DFT results

KTaN2 [I-42d, tetragonal], (110) face, 6.1 Å film / r2SCAN+rVV10 / valence band maximum below the vacuum level 3.59 eV
Sc2FePt [P4/mmm], (110) surface, 9.0 Å film / r2SCAN meta-GGA / average nearest-neighbor distance ⟨d_NN⟩ 2.640 Å / film thickness t from the outermost nuclear positions 7.405 Å / minimum nearest-neighbour distance 2.582 Å
Ti5Co4Cu [P4/mmm], (110) surface, 4.1 Å film / EAM (force field) / specific surface energy 1.70 J m⁻²
Mo6SnSe8 Chevrel phase, neutral missing molybdenum atom (v_Mo), 30-atom cell / GFN1-xTB (tight binding) / electronic DOS in a window of about ±0.4 eV centered on the Fermi energy 0.835 states/eV per atom
Fe7NiB4 [Amm2, orthorhombic], neutral missing iron atom (v_Fe) (site 2 of 5), 36-atom cell / r2SCAN meta-GGA / mean outward relaxation of the nearest neighbours around the defect -0.035 Å / max. displacement of host atoms 0.107 Å
ScGeSb3Te7 [P3m1] / r2SCAN+rVV10 / calculated maximum gap around the Fermi energy 0.395 eV / calculated energy of the lowest unoccupied state relative to the highest occupied state 0.395 eV
HfTiGe [P4/nmm, tetragonal], neutral germanium-on-titanium antisite defect (Ge_Ti), 24-atom cell / DFT (PBEsol) / electronic DOS in a window of about ±0.4 eV centered on the Fermi energy 0.658 states/eV per atom
RhAu3Cu4 [C2/m, monoclinic] / DFT (PBEsol) (remark: doubtful: it relaxed to a cell whose proportions differ from the given one's by over 8%) / lowest optical-branch frequency at the BZ center (negative for an imaginary mode) 81.40 cm⁻¹
Sc2Au4ZnGa [R-3m, rhombohedral], (11-20) face, 4.6 Å film / HISS (remark: doubtful: it includes the strain energy of another functional's geometry) / specific surface energy 1.08 J m⁻²
Y2Ni4AlSi3 [P-4m2, tetragonal], neutral aluminum-on-yttrium antisite defect (Al_Y), 30-atom cell / mTASK / electronic DOS in a window of about ±0.4 eV centered on the Fermi energy 0.482 states/eV per atom
Sc10As3Se3 [P31m] / r2SCAN meta-GGA / electronic DOS in a window of about ±0.4 eV centered on the Fermi energy 0.670 states/eV per atom
Mg5In6Al [Immm], (001) surface, 13.6 Å film / HSE06 hybrid DFT / calculated E_gap 0.00 eV
MgGeSbAs [I212121, orthorhombic] / PET-OMAD-S (machine-learned potential) / arithmetic mean of the Voigt and Reuss shear moduli 19.01 GPa / Hill Young's modulus E_H 50.18 GPa / Hill-averaged Poisson ratio 0.320 / longitudinal sound speed in the polycrystalline material 4.036 km/s / v_t (polycrystal) 2.078 km/s / Debye temperature from elastic wave velocities 229.0 K
NbRu2NiAl2 [Amm2, orthorhombic], (010) face, 6.3 Å film / PET-OMat-S (machine-learned potential) / specific surface energy 1.99 J m⁻²
Cs2UO4 [I4/mmm, tetragonal], (100) face, 6.5 Å film / r2SCAN meta-GGA / valence band maximum below the vacuum level 3.18 eV
Zn3In2Se6 [R3, rhombohedral], sulfur-for-selenium substitution (S_Se) (site 1 of 4), 1 in 18 / HSE06 hybrid DFT (remark: doubtful: it includes the strain energy of another functional's geometry) / ΔE_sub -0.01 eV
CsCaI3 [Cmcm, orthorhombic] / HSE06 hybrid DFT / calculated maximum gap around the Fermi energy 4.606 eV / calculated energy of the lowest unoccupied state relative to the highest occupied state 4.606 eV
Cs2HfCl5I [I4mm, tetragonal] / r2SCAN meta-GGA / ρ 3.967 g cm⁻³ / average nearest-neighbor distance ⟨d_NN⟩ 2.788 Å / lattice parameter a 7.713 Å / unit-cell parameter c 10.53 Å / average distance between each Cl atom and its closest neighbour 2.443 Å
TiRu2Pt2Al3 [P4mm, tetragonal], nickel-for-ruthenium substitution (Ni_Ru) (next to 4 Al, 1 Pt, 5 Ru and 4 Ti), 1 in 8 / r2SCAN meta-GGA / electronic DOS in a window of about ±0.4 eV centered on the Fermi energy 0.340 states/eV per atom
ZrNbRu2 [P4/mmm, tetragonal], neutral niobium-on-zirconium antisite defect (Nb_Zr), 32-atom cell, from the pure elements / HSE06 hybrid DFT (remark: doubtful: it includes the strain energy of another functional's geometry) / energy of formation 1.05 eV
SrPd2InSi [P4/nmm, tetragonal], (100) face, 4.3 Å film / r2SCAN+SOC / calculated E_gap 0.00 eV
Co3NiSi8 [P4/mmm, tetragonal], arsenic-for-silicon substitution (As_Si) (next to 2 Co and 2 Ni), 1 in 32 / DFT (PBEsol) / electronic DOS in a window of about ±0.4 eV centered on the Fermi energy 0.270 states/eV per atom
Al4Zr2C5 [R-3m], In substituting for Al (site 2 of 2), 8.33% In / DFT (PBEsol) / electronic DOS in a window of about ±0.4 eV centered on the Fermi energy 0.172 states/eV per atom
Sc3AuAl2 [P4/mmm, tetragonal], (110) face, 12.0 Å film / AM05 / electronic DOS in a window of about ±0.2 eV centered on the Fermi energy 0.853 states/eV per atom